With r²SCAN, we obtain for cubic Al1 O4 Sc2 (Fd$\bar{3}$m) a formation energy of -3.40 eV/atom.

With r²SCAN, we obtain for orthorhombic Ba1 Ga2 Si4 (Cmc2$_{1}$) a formation energy of -0.28 eV/atom.

With r²SCAN+U, we obtain for monoclinic Ag1 Cu2 Na1 O4 (P2/m) a formation energy of -0.80 eV/atom.

Calculations on Zn2SnGeN4 (Pc) with r²SCANh yield a formation energy of -0.22 eV/atom.

With r²SCAN+rVV10, we obtain for triclinic As2 O2 S1 (P1) a formation energy of -0.91 eV/atom.

Calculations on BaGeSi (P3m1) with r²SCAN yield a formation energy of -0.46 eV/atom.

Calculations on Fe5O4S (P63/mmc) with r²SCAN yield a formation energy of -1.01 eV/atom.

With r²SCAN+U, we obtain for triclinic Bi1 Ga1 Mn1 O5 (P$\bar{1}$) a formation energy of -1.79 eV/atom.

With r²SCAN, we obtain for hexagonal B12 Sc2 Ti3 Y1 (P6mm) a formation energy of -0.95 eV/atom.

Calculations on orthorhombic Be5 N6 Si2 (Pmma) with HSE yield a formation energy of -1.22 eV/atom.

With r²SCAN, we obtain for monoclinic C1 Ca1 O3 (C2) a formation energy of -2.43 eV/atom. When C1 Ca1 O3 (marble (calcite), R-3c) is measured, the formation enthalpy is -1207 kJ/mol (298 K).

Calculations on rhombohedral F3 O9 Ta1 W3 (R32) with r²SCAN yield a formation energy of -2.58 eV/atom.

With r²SCAN, we obtain for trigonal In3 Rh2 (P$\bar{3}$m1) (non-spin-polarized) a formation energy of -0.46 eV/atom.

Calculations on Bi6Mo2TeO18 (Pc) with r²SCAN yield a formation energy of -1.57 eV/atom.

With r²SCAN, we obtain for monoclinic B1 La1 O3 (Cc) a formation energy of -3.30 eV/atom.

With r²SCAN+rVV10, we obtain for WTeSe (R3m) a formation energy of -0.32 eV/atom.